First-principles data

HSE06 ΔSCF on r2SCAN geometries predicts that a Zn atom (neighbours O at 1.93, 1.98, 2.04 and 2.09 Å; nearest metal Ga at 2.99 Å; 2.55 Å from the defect) at interstitial H (charge +1; as a hydroxyl; nearest metals Zn at 2.4 Å, In at 2.5 Å, Zn at 2.6 Å, Ga at 3.3 Å and Ga at 3.7 Å) in InGaZnO₄ (amorphous, low density, 4.75 g/cm³) (remark: not checked against measurements; a learned potential made the glass; without the cell's charged background, about 0.2 eV higher per unit of positive charge) has a core-level Zn 2p binding-energy shift (relative to its element's mean in the defect-free film) of 0.01 eV. harmonic transition-state theory on r2SCAN+rVV10//rev-vdW-DF2 gives splitting of Ir(CO)₃* into Ir(CO)₂* + CO* on the mixed aluminum/iridium-terminated IrAl(110) surface (remark: the same calculation in rev-vdW-DF2 missed its lab check on barriers) a log10 of the forward rate constant in s⁻¹ (200 °C) of 11.7, a log10 of the forward rate constant in s⁻¹ (300 °C) of 11.9, a log10 of the forward rate constant in s⁻¹ (400 °C) of 12.0 and a log10 of the backward rate constant in s⁻¹ (300 °C, per site at unit coverages) of 5.7. transition-state theory on ωB97M-V//r2SCAN+rVV10 gives the reaction O-H* + Ru(cymene)(chd) → O-Ru(cymene)(chd·H)* (Ru(cymene)(chd) = (1,3-cyclohexadiene)(p-cymene)ruthenium) on a-HfO₂ (6.7 OH/nm²) (1.19 nm² periodic slab, gas held at 10 Pa) (remark: r2SCAN+rVV10 missed its lab check on sticking probabilities; a lower path may exist; one patch of a glass that a learned potential made; the product can fall back, so it assumes a further step that takes 1 s) a log10 of the net rate per site in s⁻¹, ignoring competing reactions (150 °C) of -8.1, a log10 of the net rate per site in s⁻¹, ignoring competing reactions (250 °C) of -7.1, a log10 of the net rate per site in s⁻¹, ignoring competing reactions (350 °C) of -8.3 and a log10 of the net rate per site in s⁻¹, ignoring competing reactions (450 °C) of -9.4. scalar-relativistic r2SCAN predicts that an isolated neutral H–Sn atom pair (lowest electronic state found, positive when Sn carries the partial positive charge) has a dipole moment (0.25 Å apart) of 0.09 D, a dipole moment (0.3 Å apart) of 0.10 D, a dipole moment (0.35 Å apart) of 0.10 D, a dipole moment (0.4 Å apart) of 0.09 D, a dipole moment (0.45 Å apart) of 0.05 D and a dipole moment (0.5 Å apart) of 0.01 D. r2SCAN predicts that charge-compensated wurtzite AlN with 4.17% of the cation sites and 4.17% of the N sites vacant (mechanically free, Al₄₆N₄₆ cell, lowest of the unconstrained pathways found for reversing the polarization of 48 formula units) (remark: not checked against measurements) has a switching barrier of 50.1 meV per formula unit. r2SCAN predicts that C migration by the interstitial mechanism in Ni2Si in Pnma (at the highest saddle for diffusion in three dimensions, C next to 3 Ni and 1 Si) has a shortest C-Ni distance of 1.77 Å, a shortest C-Si distance of 1.78 Å, a distance of C from the nearest ideal Ni site of 1.32 Å and a length of C's hop of 2.02 Å. scalar-relativistic r2SCAN predicts that an isolated neutral Al–Tl atom pair (lowest-energy state found, ratio of the interatomic potential to the unscreened nuclear repulsion) (remark: not checked against measurements) has a screening function (0.6 Å apart) of 0.0344, a screening function (0.7 Å apart) of 0.0241, a screening function (0.8 Å apart) of 0.0174 and a screening function (0.9 Å apart) of 0.0124. HSE06 gives oxygen vacancy (V_O) close to the interface between amorphous HfO₂ and amorphous InGa₃Zn₂O₈ (layer: amorphous InGa₃Zn₂O₈, distance from interface 2: 6.3 Å, bonded atoms: 3 Ga + 1 Zn) (remark: one site in one model; a metastable level; this method missed its lab check) a transition level above valence band of amorphous InGa3Zn2O8 (+1/0) of 1.72 eV, a transition level below conduction band of amorphous InGa3Zn2O8 (+1/0) of 1.14 eV, a transition level above valence band of amorphous HfO2 (+1/0) of 1.46 eV and a transition level below conduction band of amorphous HfO2 (+1/0) of 4.09 eV. LDA on r2SCAN+rVV10 geometries gives a freestanding (100)-oriented antipolar Pbca ZrO₂ thin film with a thickness of 6 cation layers (clean surfaces, biaxial strain ε = +3%, indices of the 10.1 × 5.3 × 5.1 Å bulk cell) (remark: not checked against measurements) an energy of the equally strained crystal that it was cut from relative to the bulk monoclinic (P21/c) phase without strain of 144.6 meV per cation. r2SCAN predicts that chlorine interstitial defect in a-Ga-Zn-O, Ga/Zn = 1/1 (site where it sits as a chloride ion in charge state -1, Cl bonded to Zn at 2.32 Å and Ga at 2.63 Å, EF at the CBM, relative to ½Cl₂) (remark: a learned potential made the glass; not checked against measurements; one site in one model) has a formation energy (charge -1) of -1.42 eV. r2SCAN+rVV10 predicts that the reaction HfCl4 → HfCl3* + Cl* at a full inhibitor layer of HCOOH (bound by HCOOH → CHO2* + ½ H2; 7.6 per nm²) on clean (0001) facet of Ru (1.57 nm² periodic slab model) (remark: not checked against measurements; the inhibitors move aside, over an unknown barrier) has a reaction energy (from the separated reactants to the adsorbed products) of -0.50 eV. HSE06 on r2SCAN+rVV10 geometries gives wurtzite AlN containing 16.7 at.% lanthanum relative to total cations ((0001) film, equibiaxial strain -1%, one SQS realization, cell contents Al₄₀La₈N₄₈) (remark: this method missed its lab check) a calculated band gap (counting any defect levels) of 3.6 eV.